Calculated properties

Formula & Space group & Method & L* (CIELAB colour) & a* coordinate in CIELAB color space & b* & Chroma in the CIE L*a*b* colour space \\
\hline
YSc$_4$Mg & P4/mmm & DFT (r2SCAN) & 79 & 0.00 & 6 & 6 \\
La$_2$Au & C2/m & DFT (r2SCAN) & 87 & -2 & 5 & 5 \\
ordered Hf$_{0.5}$Zr$_{0.5}$In & Cmmm & DFT (r2SCAN) & 74 & 1 & 2 & 2 \\
V$_3$GaC$_2$ & P6$_3$/mmc & DFT (r2SCAN) & 75 & 1 & 0.00 & 1 \\
YVMnGe2 & I-4m2 & DFT (r2SCAN) & 75 & -3 & 5 & 5 \\
La$_2$Ni$_3$AlSi$_4$ & P$\bar{4}$m2 & DFT (r2SCAN) & 73 & 2 & 0.00 & 2 \\
ordered Sr$_{0.4}$Ca$_{0.6}$GaSi & P$\bar{6}$m2 & DFT (r2SCAN) & 71 & -6 & 0.00 & 6 \\
Ti$_5$WRh$_4$ & P4/mmm & DFT (r2SCAN) & 76 & 0.00 & 4 & 4 \\
AgZn$_8$Ga$_6$ & R$\bar{3}$ & DFT (r2SCAN) & 94 & 0.00 & 0.00 & 0.00 \\
Ti$_5$Sn$_3$O & P6$_3$/mcm & DFT (r2SCAN) & 75 & 2 & 2 & 3 \\
La$_2$Ir$_4$AlSi$_3$ & P$\bar{4}$m2 & DFT (r2SCAN) & 74 & 1 & 2 & 2 \\
BaSr$_2$In$_3$ & P4/mmm & DFT (r2SCAN) & 82 & -2 & -1 & 2 \\
LaAg$_2$In$_3$ & Immm & DFT (r2SCAN) & 84 & 1 & 5 & 5 \\
Ca$_2$Ru$_2$CAs$_2$ & C2/m & DFT (r2SCAN) & 71 & 0.00 & -2 & 2 \\
La$_6$SbAs$_3$P$_2$ & C2/m & r²SCAN+rVV10 & 63 & 3 & -2 & 3 \\
Cu$_2$AgAu$_9$ & P4/mmm & DFT (r2SCAN) & 82 & 10 & 15 & 18 \\
LiIrSb & P4/nmm & DFT (r2SCAN) & 73 & -2 & 6 & 6 \\
Mg$_2$NiZn$_2$ & C2/c & DFT (r2SCAN) & 85 & 0.00 & -2 & 2 \\
WPd$_6$Zn & P4/mmm & DFT (r2SCAN) & 84 & -1 & -1 & 2 \\
MoRu$_2$Zn & Fm$\bar{3}$m & DFT (r2SCAN) & 85 & -1 & -2 & 3 \\
Tb$_2$InGe$_2$ & P4/mbm & DFT (r2SCAN) & 78 & 5 & -1 & 5 \\
Sc$_5$GeTe$_5$ & C2/m & r²SCAN+rVV10 & 69 & -1 & -1 & 1 \\
PrAgSn & P6$_3$mc & DFT (r2SCAN) & 78 & 0.00 & 7 & 7 \\
ordered TiNi$_2$Ga$_{0.5}$Al$_{0.5}$ & P4/mmm & DFT (r2SCAN) & 76 & -5 & 4 & 6 \\